{"compound": "Ag2 Y3", "space_group": "P4/mbm, tetragonal", "system": "(100) surface plane, t_film = 8.3 Å", "method": "MACE-MPA-0 (machine-learned potential)", "surface energy γ [J/m²]": 0.79}
{"compound": "HfTaC2", "space_group": "R-3m", "system": "(11-20) surface, 4.8 Å film", "method": "PBEsol", "surface energy γ [J/m²]": 3.93}
{"compound": "In1 Sn1", "space_group": "C2/m, monoclinic", "system": "(010) surface plane, t_film = 8.5 Å", "method": "PBEsol", "surface energy γ [J/m²]": 0.52}
{"compound": "Cd2SSe", "space_group": "P4/nmm", "system": "(100) surface, 10.0 Å film", "method": "PET-OMat-S (machine-learned potential)", "surface energy γ [J/m²]": 0.46}